Computed values

## BiAsSe3 [R3m]
MACE-MPA-0+D3(BJ) (machine-learned potential) results
lowest ω_opt(Γ) (< 0 if imaginary): 54.10 1/cm